Computed values

At the PBEsol level, a (1 1 0)-oriented surface of NiCuSe2S2 (space group P2/m) (slab thickness = 8.7 Å) shows a mean distance to the closest neighbouring atom of 2.266 angstrom, a distance between the top and bottom atomic planes of the slab of 7.165 angstrom and a minimum distance between any two atoms of 2.118 angstrom.
According to PBE+D3(BJ), a nanosheet of TaHfSe4 (space group P2/m) (layer number N = 1) has a mean distance to the closest neighbouring atom of 2.618 angstrom, a vertical height h between the lowest and highest atoms of 3.276 angstrom, a unit-cell parameter a of 3.576 angstrom and a b of 6.218 angstrom.
According to PBEsol, a (1 0 0)-oriented surface of CaMnFeP2 (space group I-4m2) (slab thickness = 7.6 Å) (remark: doubtful) has a mean distance to the closest neighbouring atom of 2.323 angstrom, a distance between the top and bottom atomic planes of the slab of 6.035 angstrom and a minimum distance between any two atoms of 2.135 angstrom.
According to PBE, GeO2 (space group R32) (remark: doubtful) has a mean distance to the closest neighbouring atom of 1.774 angstrom and a mean interatomic distance between germanium and its 4 nearest neighbouring atoms of 1.777 angstrom.
At the PBE level, the (100) surface of tetragonal BaFe2As2 (space group I4/mmm) (5.9 Å film) (remark: doubtful) shows a mean distance to the closest neighbouring atom of 2.448 angstrom, a distance between the top and bottom atomic planes of the slab of 4.305 angstrom and a minimum distance between any two atoms of 2.203 angstrom.
According to PBEsol, a (10-10)-oriented surface of LiCaP (space group P-62m) (slab thickness = 6.0 Å) has a mean distance to the closest neighbouring atom of 2.636 angstrom, a distance between the top and bottom atomic planes of the slab of 4.942 angstrom and a minimum distance between any two atoms of 2.577 angstrom.
At the PBEsol level, the (100) surface of Al5P3As2 (space group Imm2) (3.9 Å film) shows a mean distance to the closest neighbouring atom of 2.320 angstrom, a distance between the top and bottom atomic planes of the slab of 2.587 angstrom and a minimum distance between any two atoms of 2.292 angstrom.
At the PBE level, a (1 1 0)-oriented surface of ordered Mg0.5Zn0.5O (space group P4/mmm) (slab thickness = 8.6 Å) shows a mean distance to the closest neighbouring atom of 2.135 angstrom, a distance between the top and bottom atomic planes of the slab of 6.579 angstrom and a minimum distance between any two atoms of 2.110 angstrom.
According to r2SCAN, a (1 0 1)-oriented surface of rutile MgF2 (space group P42/mnm) (slab thickness = 10.3 Å) has a mean distance to the closest neighbouring atom of 1.943 angstrom, a distance between the top and bottom atomic planes of the slab of 9.059 angstrom and a minimum distance between any two atoms of 1.890 angstrom.
According to PBEsol, a (0 1 0)-oriented surface of Li2CuO2 (space group Immm) (slab thickness = 7.4 Å) has a mean distance to the closest neighbouring atom of 1.906 angstrom, a distance between the top and bottom atomic planes of the slab of 5.593 angstrom and a minimum distance between any two atoms of 1.872 angstrom.
According to PBEsol, a (0 0 1)-oriented surface of Au (space group I4/mmm) (slab thickness = 8.6 Å) (remark: doubtful) has a mean distance to the closest neighbouring atom of 2.787 angstrom and a minimum distance between any two atoms of 2.771 angstrom.
According to PBEsol, the (110) surface of TaAs (space group I41md) (6.1 Å film) has a mean distance to the closest neighbouring atom of 2.563 angstrom, a distance between the top and bottom atomic planes of the slab of 5.122 angstrom and a minimum distance between any two atoms of 2.466 angstrom.
According to PBE, a (1 1 1)-oriented surface of fluorite-type CoSi2 (slab thickness = 12.4 Å) has a mean distance to the closest neighbouring atom of 2.307 angstrom, a distance between the top and bottom atomic planes of the slab of 10.58 angstrom and a minimum distance between any two atoms of 2.291 angstrom.
According to PBEsol, a nanosheet of As2Se2S has a mean distance to the closest neighbouring atom of 2.330 angstrom, a vertical height h between the lowest and highest atoms of 3.059 angstrom, a unit-cell parameter a of 4.123 angstrom, a b of 12.52 angstrom, a mean interatomic distance between selenium and its 2 nearest neighbouring atoms of 2.445 angstrom and a mean interatomic distance between sulfur and its 2 nearest neighbouring atoms of 2.279 angstrom.
At the PBEsol level, a (1 0 0)-oriented surface of NiAl2 (space group C2/m) (slab thickness = 18.9 Å) shows a mean distance to the closest neighbouring atom of 2.485 angstrom, a distance between the top and bottom atomic planes of the slab of 17.29 angstrom and a minimum distance between any two atoms of 2.446 angstrom.
At the PBEsol level, a (11-20)-oriented surface of Hf2Zr2CN3 (space group P-3m1) (slab thickness = 7.9 Å) shows a mean distance to the closest neighbouring atom of 2.164 angstrom, a distance between the top and bottom atomic planes of the slab of 6.222 angstrom and a minimum distance between any two atoms of 2.071 angstrom.
According to PBEsol, a (0 0 1)-oriented surface of monoclinic LaTaO4 (slab thickness = 11.5 Å) has a mean distance to the closest neighbouring atom of 1.989 angstrom, a distance between the top and bottom atomic planes of the slab of 10.73 angstrom and a minimum distance between any two atoms of 1.846 angstrom.
At the PBE level, a (0001)-oriented surface of Mn3Sn (space group P63/mmc) (slab thickness = 6.5 Å) shows a mean distance to the closest neighbouring atom of 2.578 angstrom, a distance between the top and bottom atomic planes of the slab of 4.882 angstrom and a minimum distance between any two atoms of 2.502 angstrom.
At the PBEsol level, a (0 1 0)-oriented surface of VWCo2Si2 (space group Pmc21) (slab thickness = 13.6 Å) shows a mean distance to the closest neighbouring atom of 2.318 angstrom, a distance between the top and bottom atomic planes of the slab of 12.32 angstrom and a minimum distance between any two atoms of 2.200 angstrom.
At the r2SCAN level, a (0 0 1)-oriented surface of monoclinic ZrO2 (space group P21/c) (slab thickness = 5.2 Å) shows a mean distance to the closest neighbouring atom of 1.991 angstrom, a distance between the top and bottom atomic planes of the slab of 4.482 angstrom and a minimum distance between any two atoms of 1.977 angstrom.
At the PBEsol level, a (1 1 0)-oriented surface of MnZn (space group Pm-3m) (slab thickness = 4.2 Å) shows a mean distance to the closest neighbouring atom of 2.585 angstrom, a distance between the top and bottom atomic planes of the slab of 2.673 angstrom and a minimum distance between any two atoms of 2.585 angstrom.
At the PBEsol level, a (11-20)-oriented surface of AgGaNBr (space group R3m) (slab thickness = 8.3 Å) shows a mean distance to the closest neighbouring atom of 2.082 angstrom, a distance between the top and bottom atomic planes of the slab of 9.963 angstrom and a minimum distance between any two atoms of 1.854 angstrom.
At the PBEsol level, a (11-20)-oriented surface of Ag (space group R-3m) (slab thickness = 8.6 Å) shows a mean distance to the closest neighbouring atom of 2.775 angstrom, a distance between the top and bottom atomic planes of the slab of 6.970 angstrom and a minimum distance between any two atoms of 2.763 angstrom.
At the PBEsol level, a (1 1 0)-oriented surface of orthorhombic tridymite (SiO2) (space group C2221) (slab thickness = 4.4 Å) shows a mean distance to the closest neighbouring atom of 1.633 angstrom, a distance between the top and bottom atomic planes of the slab of 2.270 angstrom and a minimum distance between any two atoms of 1.613 angstrom.